Simulation summary

monoclinic AuGeO6Te (C2/c, #15) | r²SCAN | field gradient Vzz (Au): 12.3 ×10²¹ V/m² | field gradient's asymmetry (Au): 0.96 | quadrupole coupling size (Au): 163 MHz | highest NQR line (Au): 93.5 MHz
Sc4Pt2Sn (P63/mmc) | r²SCAN | field gradient Vzz (Pt): 12.5 ×10²¹ V/m² | field gradient's asymmetry (Pt): 0.00
Zr2IrGa2 (P4/mnc) | r²SCAN | field gradient Vzz (Ir): 5.59 ×10²¹ V/m² | field gradient's asymmetry (Ir): 0.00
monoclinic Ge2Ho2Os (C2/m, #12) | r²SCAN | field gradient Vzz (Os): 14.3 ×10²¹ V/m² | field gradient's asymmetry (Os): 0.63 | quadrupole coupling size (Os): 297 MHz | highest NQR line (Os): 158 MHz
Ca2Au2Sn (Immm) | r²SCAN | field gradient Vzz (Au): 36.0 ×10²¹ V/m² | field gradient's asymmetry (Au): 0.17
tetragonal AuPtSr2 (P4/mmm, #123) | r²SCAN | field gradient Vzz (Pt): 0.61 ×10²¹ V/m² | field gradient's asymmetry (Pt): 0.00
rhombohedral F6OsTl (R-3m, #166) | r²SCAN | field gradient Vzz (Os): -2.28 ×10²¹ V/m² | field gradient's asymmetry (Os): 0.01 | quadrupole coupling size (Os): 47.4 MHz | highest NQR line (Os): 23.7 MHz
BaPt2CuGa4 (R-3m) | r²SCAN | field gradient Vzz (Pt): 6.56 ×10²¹ V/m² | field gradient's asymmetry (Pt): 0.00
orthorhombic Au2HfPt (Pmmn, #59) | r²SCAN | field gradient Vzz (Pt): -16.2 ×10²¹ V/m² | field gradient's asymmetry (Pt): 0.71
orthorhombic Au2CaF8 (Pnnm, #58) | r²SCAN | field gradient Vzz (Au): -19.5 ×10²¹ V/m² | field gradient's asymmetry (Au): 0.29
monoclinic Ba2In3Pt (Cm, #8) | r²SCAN | field gradient Vzz (Pt): 15.7 ×10²¹ V/m² | field gradient's asymmetry (Pt): 0.77
cubic Pt3Rh (Pm-3m, #221) | r²SCAN | field gradient Vzz (Pt): 0.07 ×10²¹ V/m² | field gradient's asymmetry (Pt): 0.00
hexagonal AuIrS2 (P63/mmc, #194) | r²SCAN | field gradient Vzz (Au): -49.6 ×10²¹ V/m² | field gradient's asymmetry (Au): 0.00 | quadrupole coupling size (Au): 656 MHz | highest NQR line (Au): 328 MHz | field gradient Vzz (Ir): 14.1 ×10²¹ V/m² | field gradient's asymmetry (Ir): 0.00
rhombohedral AuBi2K2Rb3 (R-3m, #166) | r2SCAN+rVV10 | field gradient Vzz (Au): -45.1 ×10²¹ V/m² | field gradient's asymmetry (Au): 0.00
Hf2Mo (I4/mmm) | r²SCAN | field gradient Vzz (Hf): 1.62 ×10²¹ V/m² | field gradient's asymmetry (Hf): 0.00 | quadrupole coupling size (Hf): 132 MHz | highest NQR line (Hf): 28.2 MHz
hexagonal AuBCaPt3 (P6/mmm, #191) | r²SCAN | field gradient Vzz (B): -0.35 ×10²¹ V/m² | quadrupole coupling size (B): 0.342 MHz | highest NQR line (B): 0.171 MHz